{"compound": "RhCl3 on Al/Rh-terminated RhAl(110) in the presence of preadsorbed CH3 (7.9 × 10¹⁴ cm⁻²)", "system": "1.01 nm² cell", "method": "rev-vdW-DF2", "remark": "an adsorbed state may be short-lived", "shortest adsorbate-to-substrate Rh–Al bond distance [angstrom]": 2.42, "shortest Rh_ads–Rh_surf distance [angstrom]": 2.75, "shortest adsorbate-to-substrate Cl–Rh bond distance [angstrom]": 2.49, "shortest adsorbate-to-substrate Cl–Al bond distance [angstrom]": 2.50, "maximum Rh–Cl bond distance in the adsorbate [angstrom]": 2.37}